DFT results

r²SCAN+rVV10 predicts that the (110) surface of monoclinic bismuth dioxide (BiO₂) [C2/c] has a surface energy σ of 0.8 J/m2.

HSE06 predicts that AgCuCdSiSe4 [I-4] has a theoretical lowest direct bandgap of 1.37 eV.

r2SCAN gives monoclinic KMg₂Al₃Si₂O₁₀F₂ [C2] a theoretical Eg of 5.8 eV.

the Boltzmann equation for a metal (r²SCAN, scaled by Ziman's formula, with PBEsol's spin-orbit correction) gives A15 Ta₃Sb a ρph(77 K) from Ziman's formula (r2SCAN, with any SOC correction) of 17.23 uOhm cm.

r2SCAN gives hexagonal NdCdGa [P6̄2m] a shear modulus of elasticity of 46 GPa and a modulus of elasticity of 112 GPa.

Boltzmann equation in r²SCAN predicts that tetragonal palladium sulfide (PdS) [P4₂/mmc] has a relative coherence contribution to the lattice thermal conductivity at room temperature (BTE, r2SCAN) of 0.20 % and an average phonon linewidth-to-frequency ratio at room temperature from the Boltzmann transport equation with r2SCAN of 0.37 %.

r2SCAN predicts that K2Mg5Sn3 [I4/mmm] has a bulk modulus K of 25 GPa.

r2SCAN gives orthorhombic CaCu₆In₆ [Immm] a shear modulus of elasticity of 48 GPa and a modulus of elasticity of 122 GPa.

r2SCAN gives trigonal MgNiTe₂ [P3̄m1] a site magnetic moment (max.) of 1.21 μ_B, a saturation magnetic polarisation Js of 0.00 T and a min(E_non-FM) − EFM of -71 meV per magnetic atom.

r2SCAN gives rhombohedral calcium selenite (CaSeO₃) [R3̄] a magnetization M of 0.0 μB/atom.

r2SCAN predicts that Fe3Se8 [R-3] has a shear modulus of elasticity of 30 GPa and a modulus of elasticity of 76 GPa.

Boltzmann equation in r²SCAN+rVV10 gives Ta2S9 [P-1] a relative coherence contribution to the lattice thermal conductivity at room temperature (BTE, r2SCAN) of 4.81 %, a highest-to-lowest directional ratio of lattice thermal conductivity κl at room temperature obtained by solving the BTE with r2SCAN force constants of 8.78, a lowest principal lattice thermal conductivity at room temperature from the phonon Boltzmann equation with r2SCAN force constants of 0.80 W/mK, an average phonon linewidth-to-frequency ratio at room temperature from the Boltzmann transport equation with r2SCAN of 1.73 % and a BTE-calculated mean phonon thermal conductivity κph at room temperature using the r²SCAN functional of 3.01 W/mK.

r2SCAN gives the (331) surface of cubic Ba₂SrSeO₆ [Fm3̄m] a surface energy σ of 1.0 J/m2.

HSE06 gives monoclinic AgSbCl₄ [C2/c] a theoretical lowest direct bandgap of 3.63 eV.

r²SCAN+rVV10 predicts that Sc3PbO [Pm-3m] has a density ρ of 6.76 g/cm3, an energy relative to competing phases of 99 meV per atom, an energy of cohesion of 5.25 eV atom⁻¹ and an electronic DOS g(EF) of 1.00 per eV per atom.

r²SCAN+rVV10 predicts that monoclinic Ba₂Cu₂ThS₅ [C2/m] has a magnetization M of 0.0 μB/atom.